Calculated properties

compound	symmetry	method	result
EuOBr	P4/nmm	r²SCAN+rVV10	absorption cross section per unit volume of a small sphere in water from 400 to 700 nm 3.3 μm²/μm³; absorption cross section per unit volume of a small sphere in water from 700 to 1350 nm 3.9 μm²/μm³
Cs₂PuO₂Cl₄	C2/m	r²SCAN+rVV10	bulk modulus B0 18 GPa